First-principles data

crystal & symmetry & case & method & result \\
\hline
ordered BeGe0.5Si0.5P2 & I-42m & - & r²SCAN+rVV10 & bulk modulus 99 GPa \\
double perovskite Sr2CdTeO6 & - & - & DFT-r2SCAN & formation energy -2.2 eV/atom \\
La18Pd15ZnSn14 & Amm2 & - & DFT-r2SCAN & formation energy -0.9 eV/atom \\
HfTi2TaNbC5 & Cm & temperature: 700 & PET-MAD, anharmonic (SCPH), on a structure that the potential relaxed and DFT didn't & lowest static frequency in the superlattice at 700 K by SCPH in a learned potential 85 cm⁻¹; static frequency of the softest mode that doubles the cell at 700 K by SCPH in a learned potential 99 cm⁻¹; static frequency of the lowest optical mode at Γ at 700 K by SCPH in a learned potential 141 cm⁻¹; anharmonicity σ, with zero-point motion, at 700 K by SCPH in a learned potential 0.23; volume at 700 K by SCPH in a learned potential 11.23 Å³ per atom; vibrational free energy at 700 K by SCPH in a learned potential -67.0 meV per atom \\